First-principles data

crystal & space group & system & method & result \\
\hline
HfSe$_2$ & - & sheet & PBE & lowest optical phonon at the zone centre (negative if imaginary) 89.39 cm⁻¹ \\
anatase-type SnO$_2$ & I4$_1$/amd & - & PBEsol & energy relative to the P6222 structure -413.2 meV/atom \\